Computed values

the Ni-Co-Pt compound Ni6CoPt in No. 187 was studied in PBEsol+SOC, where its magnetization M equals 0.73 μ_B/atom.